{"compound": "Ta3Mo3N4", "space_group": "P4mm", "method": "r2SCAN meta-GGA", "density [g/cm^3]": 12.72, "E_compound − E_competing phases [meV atom⁻¹]": 62, "cohesive energy (E_coh) [eV per atom]": 6.85, "total DOS at the Fermi energy [per eV per atom]": 0.30}
{"compound": "CGd2O", "space_group": "R-3m, no. 166", "method": "DFT (PBE)", "density [g/cm^3]": 8.82, "E_compound − E_competing phases [meV atom⁻¹]": 18, "cohesive energy (E_coh) [eV per atom]": 6.21, "total DOS at the Fermi energy [per eV per atom]": 0.10}
{"compound": "CrSCl (chromium thiochloride)", "space_group": "Imma, no. 74", "method": "r²SCAN+rVV10", "density [g/cm^3]": 3.34, "E_compound − E_competing phases [meV atom⁻¹]": 279, "cohesive energy (E_coh) [eV per atom]": 3.73}
{"compound": "cobalt molybdenum nitride (CoMoN2)", "space_group": "P63/mmc, no. 194", "method": "r2SCAN meta-GGA", "density [g/cm^3]": 7.96, "E_compound − E_competing phases [meV atom⁻¹]": -24, "cohesive energy (E_coh) [eV per atom]": 5.34}
{"compound": "Ca2CuO3 (dicalcium cuprate)", "space_group": "Immm, no. 71", "method": "r2SCAN meta-GGA", "density [g/cm^3]": 4.28, "cohesive energy (E_coh) [eV per atom]": 5.18, "observed": "density 4.21 g/cm³ (single crystal, X-ray density)"}
{"compound": "YU2S2", "space_group": "R-3m", "method": "r2SCAN meta-GGA", "density [g/cm^3]": 10.52, "E_compound − E_competing phases [meV atom⁻¹]": 12, "cohesive energy (E_coh) [eV per atom]": 5.79, "total DOS at the Fermi energy [per eV per atom]": 0.98}
{"compound": "Fe4H10Mg7O18", "space_group": "P-3m1, no. 164", "method": "r²SCAN+rVV10", "density [g/cm^3]": 3.26, "E_compound − E_competing phases [meV atom⁻¹]": 40, "cohesive energy (E_coh) [eV per atom]": 4.69}
{"compound": "AgInCr4Se8", "space_group": "F-43m", "method": "r2SCAN meta-GGA", "density [g/cm^3]": 5.63, "E_compound − E_competing phases [meV atom⁻¹]": -30, "cohesive energy (E_coh) [eV per atom]": 3.60}